bare W(110), surface W atom (bonded to 10 W, and to 2 C and Ru of the adsorbate; 0.1 Å above the adsorbate-free surface's top heavy atom) beside intact adsorbed Ru(EtCp)2, coverage 0.88 per nm²
functional: r2SCAN on r2SCAN+rVV10 geometries
remark: partly dissociated, with a bond stretched by over 18%
ground-state q_Bader(W): 0.42 e
final-state partial charge on W from Bader analysis, including the charge of the core hole: -0.17 e

aminated m-HfO2(001) with 3.8 bridging NH2/nm² and 3.8 bridging OH/nm², W atom (in C6O6W; bonded to 6 C) of reacted W(CO)6 (turned into C6H2NO6W (with NH2 from the slab, on Hf)), areal coverage of 0.95 per square nanometer
functional: r2SCAN on r2SCAN+rVV10 geometries
remark: the surface is metastable, as it has a lower form; other products may be lower
ground-state q_Bader(W): 1.57 e
final-state partial charge on W from Bader analysis, including the charge of the core hole: 1.29 e
core-hole-induced increase in the adsorbate's Bader electron count (overestimates CT): 0.16